Simulation summary

Formula, Symmetry, Method, Mean linear thermal expansion at 300 K in the full quasi-harmonic approximation by r2SCAN [10⁻⁶/K], "Share of the positive part of the expansion at 300 K that modes with a negative Grüneisen parameter cancel, by r2SCAN [%]"
PtGeS, Pca21, r²SCAN, 7.5, 0.00
Ga3AlN4, Pm, r²SCAN, 3.7, 0.00